Simulation summary

r2SCAN molecular dynamics gives one impact of a neutral 25 eV Ar atom on Si(111), with one Cl on each top Si atom (incident along the normal, aimed at a point 0.1 Å from the highest Si atom, on a line that passes 0.10 Å from Cl 2.1 Å above the top and 0.10 Å from Si at the top, slab at 0 K, at the moment of the greatest force on the projectile) (remark: one trajectory, not a mean) a net force on the projectile of 37.4 eV/Å, a separation between the projectile and its nearest Cl neighbour of 1.58 Å, a projectile depth below the topmost host atom (negative if above) of -3.43 Å and a projectile kinetic energy Ek of 6.87 eV.